Calculated properties

Task: estimate the SCAN result for a (010) slab of Al3PAs2 in Cc (d_slab = 11.9 Å) (remark: doubtful: it includes the strain energy of another functional's geometry).
Answer: surface energy σ 1.0 J/m²

Task: estimate the MACE-MPA-0 (machine-learned potential) result for the (11-20) surface of TiBi2AlO6 in R-3 (5.5 Å film).
Answer: surface energy σ 0.3 J/m²

Q: What does DFT-r2SCAN give for a (001) slab of B1 sodium iodide (d_slab = 12.8 Å)?
A: The surface energy σ is 0.1 J/m².

Task: estimate the DFT-PBE result for a (110) slab of WGeSi in I4mm (d_slab = 9.3 Å).
Answer: surface energy σ 1.9 J/m²